Simulation summary

We ran r2SCAN meta-GGA on Zr4GeC3 (space group P63/mmc, No. 194) and found that its plasma frequency anisotropy ω_p,mid/ω_p,max along the principal axes is 1, its solar absorption efficiency of a flat surface is 48 %, its daylight transmittance at a film thickness of 10 nm is 27 %, its −ε_1/ε_2 at 633 nm is 0.00, its reflectance R at λ = 633 nm is 51 % and its difference in %R between polarizations (λ = 633 nm) is 2 points. We ran HSE06 hybrid DFT on BiCu3Co4O12 (space group Im-3) and found that its highest Γ-point phonon frequency without LO–TO splitting (HSE06) is 700 cm⁻¹, its HSE06 integrated intensity of the strongest infrared band is 5056 km/mol per formula unit, its summed intensity of all IR-active modes per unit volume with the HSE06 hybrid functional is 57.49 km/mol per Å³, its HSE06-calculated ratio of the strongest infrared line's strength to the summed strength of all lines is 49 % and its frequency ω of the mode with the highest IR intensity at the HSE06 level is 619 cm⁻¹. When Li2CN2 (space group I4/mmm, No. 139) is calculated with r2SCAN meta-GGA, the electronic dielectric permittivity ε_el (r2SCAN meta-GGA) is 2.62. We ran r2SCAN+rVV10 on Ba2MgAg3Bi4 (space group P-4m2) and found that its magnetization M is 0.00 Bohr magnetons per atom. We ran r2SCAN meta-GGA on black phosphorus (P) and found that its magnetization M is 0.00 Bohr magnetons per atom. We ran r2SCAN+rVV10 on CuZnGaSe3 (space group Cm) and found that its atomic volume is 21.9 A^3/atom. We ran r2SCAN meta-GGA on Ca2Au3Ga2 (space group Cmcm, No. 63) and found that its spectral width of the hyperbolic region is 0.00 eV, its C*_ab is 3, its CIE L* is 78.6, its a* is 1, its b* component in CIE L*a*b* color space is 3 and its lowest plasma energy ħω_p over all polarisations is 3.51 eV. When Ag2BeSiTe4 (space group I-4) is calculated with HSEsol, the computed minimum vertical gap between the valence and conduction bands is 1.88 eV, the computed fundamental gap including spin–orbit effects is 1.51 eV, the ρ_calc is 5.84 g/cc and the E_hull (compound itself excluded from the hull) is -13 meV per atom. When Zn2HfO4 (space group P4122, No. 91) is calculated with B3LYP, the computed minimum vertical gap between the valence and conduction bands is 4.78 eV, the computed fundamental gap including spin–orbit effects is 4.78 eV, the ρ_calc is 7.30 g/cc and the E_hull (compound itself excluded from the hull) is 93 meV per atom. We ran r2SCAN meta-GGA on Y3GaO (space group Cmcm) and found that its ρ_calc is 5.55 g/cc, its E_hull (compound itself excluded from the hull) is 36 meV per atom, its atomization energy per atom is 5.19 eV atom⁻¹ and its Fermi-level density of states is 0.50 per eV per atom. When Sc2BiO (space group P4/nmm) is calculated with r2SCAN+rVV10, the G-modulus is 40 GPa and the Young modulus is 106 GPa. When Y3ScO6 (space group R-3) is calculated with HSE06 hybrid DFT, the largest eigenvalue of the κ_l tensor at 300 K (HSE06 + BTE) is 12.59 W/mK. When 4H-CdTe is calculated with DD-r2SCANH with spin-orbit coupling, the computed E_gap is 1.56 eV. In experiments on CdTe (F-43m), the band gap is 1.5 eV (bulk). We ran phonons at Γ and the response to a field (r2SCAN) on CdBeS2 (space group I-42d, No. 122) and found that its total (electronic + ionic) dielectric constant passed to AMSET is 8.9 and its effective polar-mode energy E_po is 41 meV. We ran phonons at Γ and the response to a field (r2SCAN) on ordered Ge0.5Si0.5O2 (space group P3121, No. 152) (temperature: 600, bands: hse06, carriers: electrons, doping: 19) and found that its total (electronic + ionic) dielectric constant passed to AMSET is 5.2 and its effective polar-mode energy E_po is 75 meV. We ran r2SCAN meta-GGA on the SrZnCl4 (112) surface (space group I41/a, No. 88) and found that its surface energy per unit area is 0.27 J/m^2. We ran r2SCAN+rVV10 on In2AlN3 (space group Cmc21, No. 36) and found that its computed Kane energy E_P of the lowest direct interband transition is 5.42 eV. When the ordered In0.75Al0.25Bi (310) surface (space group P-43m, No. 215) is calculated with r2SCAN+rVV10 (remark: perhaps lowered by a distortion), the surface energy per unit area is 0.45 J/m^2. When Sc2RuIn (space group Fm-3m, No. 225) is calculated with r2SCAN meta-GGA, the G-modulus is 35 GPa and the Young modulus is 96 GPa. We ran r2SCAN meta-GGA on Pd3InSn (space group Cmcm, No. 63) and found that its formation energy from the elements is -0.49 eV atom⁻¹. When SrIn2O4 (space group Pnma, No. 62) is calculated with r2SCAN, of the electrons alone, at long wavelengths, the birefringence is 0.047 and the refr. index is 2.045. When ordered HgTe0.25Se0.5S0.25 (space group I-42m, No. 121) is calculated with r2SCAN+rVV10, the ρ_calc is 7.90 g/cc, the E_hull (compound itself excluded from the hull) is 30 meV per atom, the atomization energy per atom is 1.94 eV atom⁻¹ and the Fermi-level density of states is 0.01 per eV per atom. We ran r2SCAN meta-GGA on Ca2Cu7Al3 (space group P2/m, No. 10) and found that its ρ_calc is 5.34 g/cc, its E_hull (compound itself excluded from the hull) is 5 meV per atom, its atomization energy per atom is 3.77 eV atom⁻¹ and its Fermi-level density of states is 0.45 per eV per atom. We ran r2SCAN meta-GGA on PbCu2O2 (space group C2/c, No. 15) and found that its r2SCAN-BTE κ_l ∥ a at 300 K is 3.34 W/mK, its lattice contribution to the thermal conductivity along b at 300 K (Boltzmann transport, r2SCAN meta-GGA) is 2.54 W/mK, its c-axis lattice thermal conductivity at 300 K from the Boltzmann transport equation with r2SCAN is 3.22 W/mK, its mean free path above which phonons carry half of the heat at 300 K (Boltzmann transport, r²SCAN) is 19.1 nm, its isotopically pure average lattice thermal conductivity at 300 K (r2SCAN, BTE) is 2.85 W/mK and its four-phonon scattering rate of heat-carrying phonons normalized to their total rate at 300 K (Boltzmann equation, r2SCAN functional) is 21.9 %.